Calculated properties

With r²SCAN+rVV10, we obtain for ZnCs2S2 [Ibam] an electron band mass of 0.30 m₀.
With r2SCAN meta-GGA, we obtain for SbAsO4 [C2/c] an electron band mass of 0.89 m₀.